First-principles data

- Si(100)-(2×1) surface with all dimers doubly occupied by Cl (one per dimer atom), one impact of a neutral 50 eV Ar atom, incident at 75° from the normal, on a line that passes 0.97 Å from Cl 1.9 Å above the top and 0.70 Å from Cl 1.9 Å above the top, slab at 0 K, depths below the host's highest atom, negative above it: r²SCAN molecular dynamics (remark: one trajectory, not a mean) kinetic energy of the projectile (at 0.8 fs) 50.02 eV, kinetic energy of the projectile (at 5 fs) 50.03 eV, kinetic energy of the projectile (at 9.2 fs) 50.03 eV, kinetic energy of the projectile (at 13.4 fs) 50.03 eV, kinetic energy of the projectile (at 17.6 fs) 50.06 eV, kinetic energy of the projectile (at 21.7 fs) 50.04 eV
- reaction MoCp(CO)(NO)* → MoCp(CO)* + NO* on Mo(111): optB88-vdW//rev-vdW-DF2 (remark: the same calculation in rev-vdW-DF2 missed its lab check; the saddle has no imaginary mode on a rigid slab) activation barrier from the adsorbed reactant 0.38 eV
- gaseous RhI2, name: rhodium diiodide: ωB97X-D3(BJ) (remark: a ground state's spin is unsure) zero-point energy 0.032 eV
- aluminum at the [1-10] tilt Σ11 (113) symmetric coincidence-site-lattice grain boundary in FCC Cu, Γ = 1/0.85 atoms/nm²: GGA-PBEsol (remark: the same calculation in r2SCAN missed its lab check) segregation energy from a substitutional site in bulk Cu (negative if bound) (most stable site) -0.12 eV
- zinc-blende silicon carbide, complex formed by a Si monovacancy and O at the C position, 3C polytype, charge -1, spin 1/2, about Cs symmetry, nucleus: C with 4 Si at 1.88 to 1.91 Å, 2.94 Å from the atom with the most spin, mean of 2 alike: HSE principal ¹³C hyperfine value (smallest in size) 13.2 MHz, principal ¹³C hyperfine value (middle in size) 13.4 MHz, principal ¹³C hyperfine value (largest in size) 24.8 MHz, core-polarization part of the isotropic ¹³C hyperfine coupling -3.74 MHz
- amorphous In-Ga-Zn oxide (In:Ga:Zn = 1:3:2), Zn atom (bonded to 4 O; 3.82 Å from the defect) at interstitial H (charge -1; as a hydroxyl; nearest metals Ga at 2.4 Å, Ga at 2.5 Å, Zn at 2.6 Å, Zn at 2.7 Å and In at 2.8 Å): r²SCAN (remark: not checked against measurements; a learned potential made the glass; metals trap two of the electrons, and in HSE06 such forms are almost never as stable as charge +1; without the cell's charged background, about 0.2 eV higher per unit of positive charge; with the core hole its sign may differ) initial-state Zn 1s binding-energy shift (relative to its element's mean in the defect-free film) -0.30 eV, initial-state Zn 1s binding-energy shift (relative to the same atom without the defect) -0.05 eV
- substitutional C at the Si site near the interface between SiO$_{2}$ and the polar faces of 4H-SiC, 0.8 Å into the 4H-SiC from interface 1, the Si face, (0001), of 4H-SiC against SiO2, at a site bonded to 3 C + 1 O: HSE (remark: one site in one model; not converged with the cell's size; this method missed its lab check) effective correlation energy U (charge -1) -0.04 eV
- formation of Hacac* and Ir(acac)* from Ir(acac)2* and H* on Ir(111), Hacac: acetylacetone (enol), acac: acetylacetonate: RPBE//rev-vdW-DF2 (remark: this method puts whole depositions too far uphill) reaction energy (each species adsorbed separately) -0.24 eV
- initially unpassivated nickel (111) surface with chlorine adsorbed to an areal density of 14.4 atoms/nm², reaction 1/2 Cl2(g) → Cl(surface), 0.62 nm² surface cell: rev-vdW-DF2//r²SCAN+rVV10 (remark: r2SCAN+rVV10 missed its lab check; a rebuilt layer, which a real surface needn't reach; its electronic state is in doubt) mean reaction energy (from zero up to this coverage) -1.33 eV, mean reaction energy (from 9.6 per nm² up to this coverage) -0.72 eV
- oxygen vacancy near the a-Al$_{2}$O$_{3}$/a-SiO$_{2}$ interface, within a-Al$_{2}$O$_{3}$, 5.2 Å beyond interface 1, first shell of 4 Al: HISS (remark: one site in one model; a metastable level in HSE06; the glass itself may hold the carrier; the same calculation in HSE06 missed its lab check) transition level above valence band of amorphous Al2O3 (0/-1) 6.14 eV
- atomic Cl adsorbed on Si-terminated CoSi2(111): rev-vdW-DF2 (remark: this method missed its lab check) adsorption energy (negative if bound) -3.22 eV, formation energy (against HCl(g) and H2(g)) -0.94 eV
- 2H-WSe2 (P63/mmc), N on Se's site next to O on Se's site, 2H polytype, at the measured lattice, charge -1, atom: N with 3 W at 2.02 Å and 1 O at 2.40 Å, part of the defect: r²SCAN ΔSCF (remark: such values missed their lab check) core-level N 1s binding-energy shift (relative to N on Se's site at charge -1) -0.11 eV, initial-state part of the N 1s shift (relative to N on Se's site at charge -1) -0.17 eV, final-state (screening) part of the N 1s shift (relative to N on Se's site at charge -1) 0.06 eV